Calculated properties

O vacancy with added N near the interface of orthorhombic Hf0.5Zr0.5O2(100) on amorphous Al2O3, within non-crystalline Al2O3, 0.0 Å from interface no. 1 | HISS (remark: one site in one model; a metastable level in HSE06; the same calculation in HSE06 missed its lab check) | E(+3/+2) − E_v, orthorhombic Hf0.5Zr0.5O2 2.13 eV
an O vacancy with added H near the interface of orthorhombic Hf0.5Zr0.5O2(100) on amorphous SiO2, 1.9 Å into the amorphous SiO2 from interface 1 | HSE06 (remark: one site in one model; the passivant doesn't stay bonded at the defect; a nearby site is lower; a lower state of another sort isn't counted; this method missed its lab check) | E(+3/+1) − E_v, orthorhombic Hf0.5Zr0.5O2 1.72 eV